Computed values

Calculations on calcium scandium zirconium oxide (CaSc2ZrO6) (R3, rhombohedral) with r²SCAN yield a D_calc of 4.21 g/cm3, an energy relative to the most stable decomposition products of 40 meV per atom and a crystal binding energy relative to isolated atoms of 6.97 eV/atom.
With r²SCAN, we obtain for ThCr2Si2-type Co2RbSe2 (I4/mmm, tetragonal) a D_calc of 5.46 g/cm3, an energy relative to the most stable decomposition products of 55 meV per atom and a crystal binding energy relative to isolated atoms of 3.65 eV/atom.
Calculations on CdTl2GeTe4 (I-42m, tetragonal) with r²SCAN yield a D_calc of 6.96 g/cm3, an energy relative to the most stable decomposition products of -6 meV per atom and a crystal binding energy relative to isolated atoms of 2.62 eV/atom.
With r²SCAN, we obtain for MnZn intermetallic (Fd-3m, cubic) a D_calc of 7.18 g/cm3, an energy relative to the most stable decomposition products of 12 meV per atom, a crystal binding energy relative to isolated atoms of 2.45 eV/atom and a DOS at E_F of 0.46 per eV per atom.
Calculations on CoIr2Pd2 (P-3m1) with r²SCAN yield a D_calc of 15.64 g/cm3, a crystal binding energy relative to isolated atoms of 5.42 eV/atom and a DOS at E_F of 0.937 per eV per atom.
Calculations on sodium silver fluoride (NaAg4F5) (I4/m, tetragonal) with r²SCAN yield a D_calc of 6.66 g/cm3, an energy relative to the most stable decomposition products of 7 meV per atom and a crystal binding energy relative to isolated atoms of 3.21 eV/atom.
With r2SCAN+U, we obtain for NiBaTeO6 (P312, trigonal) a D_calc of 5.40 g/cm3 and an energy relative to the most stable decomposition products of 5 meV per atom.
Calculations on Lu7Pt2Sb2 (Imm2) with GGA-PBE yield a D_calc of 10.88 g/cm3, a crystal binding energy relative to isolated atoms of 5.03 eV/atom and a DOS at E_F of 0.91 per eV per atom.
Calculations on CH3PCl3 (P1, triclinic) with r2SCAN+D4 yield a D_calc of 1.67 g/cm3.
Calculations on Lu3RhPd2Ga3 (P-62m) with r²SCAN yield a D_calc of 10.50 g/cm3, an energy relative to the most stable decomposition products of 21 meV per atom, a crystal binding energy relative to isolated atoms of 4.81 eV/atom and a DOS at E_F of 0.70 per eV per atom.
With r²SCAN, we obtain for cesium potassium chromium iodide (CsKCrI4) (P42/mmc, tetragonal) a D_calc of 3.58 g/cm3, an energy relative to the most stable decomposition products of 47 meV per atom and a crystal binding energy relative to isolated atoms of 2.66 eV/atom.
With r2SCAN+U, we obtain for iron rhodium oxide (FeRhO3) (R3c, rhombohedral) a D_calc of 6.61 g/cm3 and an energy relative to the most stable decomposition products of 3 meV per atom.
Calculations on barium iodide (Fm-3m, cubic) with r2SCAN+rVV10 yield a D_calc of 4.63 g/cm3, an energy relative to the most stable decomposition products of 34 meV per atom and a crystal binding energy relative to isolated atoms of 3.77 eV/atom. Experimentally, BaI2 (Pnma) has a cohesive energy of 244.8 kcal/mol (298 K). Experimentally, BaI2 (orthorhombic, Pnma) has a density of 5.15 g/cm³ (298 K).
Calculations on thorium scandium antimonide (ThScSb) (I4/mmm, tetragonal) with r²SCAN yield a D_calc of 8.03 g/cm3, an energy relative to the most stable decomposition products of -5 meV per atom, a crystal binding energy relative to isolated atoms of 4.99 eV/atom and a DOS at E_F of 0.79 per eV per atom.
Calculations on NaMn2O4H (P-1, triclinic) with r2SCAN+U+rVV10 yield a D_calc of 4.13 g/cm3 and an energy relative to the most stable decomposition products of 17 meV per atom.
With r²SCAN, we obtain for Co3Se2S (Cmme, orthorhombic) a D_calc of 5.52 g/cm3, an energy relative to the most stable decomposition products of 118 meV per atom, a crystal binding energy relative to isolated atoms of 3.95 eV/atom and a DOS at E_F of 0.76 per eV per atom.
With r2SCAN+U, we obtain for cubic perovskite NiAgF3 a D_calc of 6.03 g/cm3 and an energy relative to the most stable decomposition products of 20 meV per atom.
Calculations on KTP-type RbGeO5P with r²SCAN yield a D_calc of 4.32 g/cm3, an energy relative to the most stable decomposition products of -4 meV per atom and a crystal binding energy relative to isolated atoms of 4.99 eV/atom.
Calculations on α-cesium antimony chloride (P-3m1, trigonal) with r²SCAN yield a D_calc of 3.37 g/cm3, an energy relative to the most stable decomposition products of -19 meV per atom and a crystal binding energy relative to isolated atoms of 2.99 eV/atom.
Calculations on KPt2Al2 (I4/mmm) with r²SCAN yield a D_calc of 8.12 g/cm3, an energy relative to the most stable decomposition products of 202 meV per atom, a crystal binding energy relative to isolated atoms of 4.57 eV/atom and a DOS at E_F of 0.40 per eV per atom.
With r2SCAN+U, we obtain for strontium nickel osmium oxide (Sr2NiOsO6) (I4/m, tetragonal) a D_calc of 7.11 g/cm3, an energy relative to the most stable decomposition products of -29 meV per atom and a DOS at E_F of 0.44 per eV per atom.
With r²SCAN, we obtain for barium mercury telluride (Ba2Hg7Te8) (P422, tetragonal) a D_calc of 7.67 g/cm3, an energy relative to the most stable decomposition products of 13 meV per atom and a crystal binding energy relative to isolated atoms of 2.13 eV/atom.
Calculations on Nb2CuGa3 intermetallic (Cmcm, orthorhombic) with r²SCAN yield a D_calc of 8.58 g/cm3, an energy relative to the most stable decomposition products of -48 meV per atom, a crystal binding energy relative to isolated atoms of 4.61 eV/atom and a DOS at E_F of 0.19 per eV per atom.
Calculations on CsV2F6 (Imma) with r2SCAN+U yield a D_calc of 4.00 g/cm3, an energy relative to the most stable decomposition products of -37 meV per atom and a DOS at E_F of 0.18 per eV per atom.